DFT results

crystal  system  theory  remark  result
the reaction RuOF4* → RuF4* + O* on Ru(0001) precovered with 23.6 B per nm²  1.02 nm² cell  harmonic transition-state theory on optB88-vdW//rev-vdW-DF2  the same calculation in rev-vdW-DF2 missed its lab check on clean surfaces' barriers; it may split as it lands; the layer has a lower arrangement that the search missed; the surface itself rearranges; the layer rearranges into a higher form than its reference, and a lower one may exist; the search may have missed a lower arrangement of the layer; may be too fast, as any rise to the separated fragments isn't counted; further bonds break past the saddle  log10(k1/s⁻¹), forward step, T = 200 °C 10.3; log10(k1/s⁻¹), forward step, T = 300 °C 10.7; log10(k1/s⁻¹), forward step, T = 400 °C 11.0
the reaction CCHCHCHCC* → CCCHCHCC* + H* on Ir(100)  -  harmonic transition-state theory on r2SCAN+rVV10//rev-vdW-DF2  the same calculation in rev-vdW-DF2 missed its lab check on barriers  log10(k1/s⁻¹), forward step, T = 200 °C 9.7; log10(k1/s⁻¹), forward step, T = 300 °C 10.3; log10(k1/s⁻¹), forward step, T = 400 °C 10.7; log10 of the reverse rate constant in s⁻¹ at 300 °C, per site at unit coverages 5.0
surface reaction SiOC(CF3)(CHC(CF3)(O))(ads) → hfac(ads) + Si(ads) on Rh(100)  hfac: hexafluoroacetylacetonate  harmonic transition-state theory on optB88-vdW//rev-vdW-DF2  the same calculation in rev-vdW-DF2 missed its lab check on barriers; the barrier may be too low, as DFT didn't follow the whole path  log10(k1/s⁻¹), forward step, T = 200 °C 7.8; log10(k1/s⁻¹), forward step, T = 300 °C 8.7; log10(k1/s⁻¹), forward step, T = 400 °C 9.4; log10 of the reverse rate constant in s⁻¹ at 300 °C, per site at unit coverages 5.7